DFT results

## Pb3Zn2S5 (Cm), neutral S vacancy (site 1 of 5), 30-atom cell, from the pure elements
PBEsol results
E_form: 3.31 eV

## NpO2F2 (R-3m), sheet, 2 layers
rVV10 results
ionisation energy: 7.41 eV

## (110) rutile VO2 surface (P42/mnm), film thickness 6.4 Å
r2SCAN+D3(BJ)-ATM results
total magnetic moment per atom: 0.33 Bohr magnetons per atom

## monoclinic In5GaAs2Sb4 (C2)
r2SCAN results
computed band-gap energy: 0.00 eV

## Pd8AuIn2 (Immm), (001) surface, 18.0 Å film
HSE06 results
remark: doubtful: it includes the strain energy of another functional's geometry
surface energy per unit area: 1.42 J m⁻²

## CaMg5La2 (I4/mmm), (100) surface, 12.4 Å film
HSE12 results
DOS near EF (about ±0.2 eV): 0.607 states/eV per atom

## triclinic Mg5Ga4Al4 (P-1), neutral missing Mg atom (4-fold site), 26-site supercell
optB88-vdW results
DOS near EF (about ±0.4 eV): 0.429 states/eV per atom

## (11-20) trigonal CoCuSnBi surface (P3m1), film thickness 8.1 Å
LDA results
DOS near EF (about ±0.2 eV): 0.890 states/eV per atom

## tetragonal CaAu2In2 (I4/mmm)
PET-OMat-S (machine-learned potential) results
formation enthalpy: -0.50 eV per atom

## rock-salt CdO, neutral O interstitial, 32-site supercell
r2SCAN results
greatest distance moved by any host atom: 0.704 angstrom

## Cr2FeAl (F-43m), (110) surface, 6.0 Å film
WC results
remark: doubtful: it includes the strain energy of another functional's geometry
surface energy per unit area: 2.56 J m⁻²

## tetragonal SrMg2Ag4 (I4/mmm)
HISS results
remark: doubtful
DOS near EF (about ±0.2 eV): 0.287 states/eV per atom